Compound, Space group, Case, Theory, Remark, Result
Cr3Te2Se, P-6m2, "(11-20) surface plane, 5.7 Å thick film", GGA-PBE, -, density of states within about 0.2 eV of the Fermi level 0.351 states/eV per atom; spin polarisation near the Fermi level 97.39 %; largest spin moment on one atom 4.334 μB
TiSi, Cmmm, "Bi on the Si site (Bi_Si), 1 out of 16", r2SCAN meta-GGA, -, substitution energy 1.96 eV
NbSSe, Pm, "sheet, 1 layer", r2SCAN meta-GGA, -, work function 5.92 eV
NiPd3, C2/c, -, vdW-DF-cx, -, density of states within about 0.2 eV of the Fermi level 1.699 states/eV per atom; spin polarisation near the Fermi level -56.37 %; largest spin moment on one atom 0.890 μB
C15 Co2Ti, Fd-3m, "Mo on the Ti site (Mo_Ti), 1 out of 8", GGA-PBEsol, doubtful, net spin moment of the cell 1.863 μB
NiSi2, Fm-3m, "(111) surface plane, 18.7 Å thick film", GGA-PBEsol, -, density of states within about 0.2 eV of the Fermi level 0.310 states/eV per atom
MoW2Nb2, I4/mmm, "Hf on the Nb site (Hf_Nb), 10% Hf doping", DFT-LDA, -, lattice constant a 3.173 Å; lattice constant c 15.97 Å; mean distance from the doped site to its 8 nearest neighbours 2.791 Å; change in volume per atom 0.511 %
face-centered cubic Pt, -, "(001) surface plane, 5.9 Å thick film", PBE+SOC, -, density of states within about 0.2 eV of the Fermi level 1.796 states/eV per atom
Bi3Sb3Se4Te5, Cm, "atomically thin sheet, 2 layers thick", PBE+D3(BJ), doubtful, electron affinity 4.47 eV
MnP-type PdSi, Pnma, "Au substituting for Pd, 1 in 16", rev-vdW-DF2, -, density of states within about 0.4 eV of the Fermi level 0.284 states/eV per atom
PtK2C2, P-3m1, "(11-20) surface plane, 5.1 Å thick film", HSE06@PBE, -, ionization potential 2.04 eV
In3AlP2As2, Pm, -, PET-OMat-S (machine-learned potential), -, volume 26.3 Å³/atom